[rev-vdW-DF2] CrAs2Se6 (R3): volume = 25.8 Å³ per atom
[PET-OMat-S (machine-learned potential)] Ga4P3N (Pm-3m): volume = 15.5 Å³ per atom